First-principles data

Q: What does HSE06 hybrid DFT give for ScAlNb2O8 [C222, orthorhombic]?
A: The theoretical band gap is 3.25 eV.